Computed values

heavily titanium-doped 3C-SiC (F-43m, doping concentration 3.0×10²¹ cm⁻³, 6.25% Si-site substitution), periodically repeated neutral dopants, lattice constants fixed at the undoped r2SCAN values, no SOC by LAK on r2SCAN geometries (remark: not checked against measurements) → ⟨E⟩ − E_VBM of the lowest Ti d conduction-band level 3.44 eV, bottom of the lowest-lying titanium d band within the conduction band, with respect to the VBM 2.92 eV, top of the lowest Ti d-state band in the conduction band, VBM-referenced 4.00 eV, occupancy of the lowest Ti d level in the conduction band 0.0 %, localization on Ti of the lowest Ti d level in the CB 69 %